Simulation summary

Formula & Space group & Case & Theory & Result \\
\hline
NbAlAs2Br2 & - & 2D sheet, ε_biax = +0.8% in plane & DFT (PBEsol) & ΔE vs. the undeformed cell 0.478 meV per atom; mean in-plane 2D stress (positive = tensile) 0.352 N/m \\
tetragonal AlGa2PAs2 & No. 119 & (001) plane strained biaxially by +1% & optB88-vdW & ΔE vs. the undeformed cell 1.575 meV per atom; average in-plane stress (tensile positive) 1.090 GPa \\
tetragonal ordered Zr0.5Ti0.5O2 & No. 119 & uniaxial strain ∥ [110]: +1% & DFT (PBEsol) & ΔE vs. the undeformed cell 0.504 meV per atom; longitudinal stress in uniaxial tension (+) or compression (−) 1.343 GPa \\
L10 NiFe & P4/mmm & -4.5% biaxial strain in the (001) plane & EAM (force field) & ΔE vs. the undeformed cell 32.51 meV per atom; average in-plane stress (tensile positive) -12.83 GPa \\